Simulation summary

r2SCAN gives Pb2CdSnSe2S2 (space group #6) (biaxial ε∥ = +1.6%, (100) plane) an atomic volume of 26.3 A^3/atom.